At the PBE0@PBE level, GaAsP2Se6 (space group R3) shows a calculated energy band gap of 1.65 eV.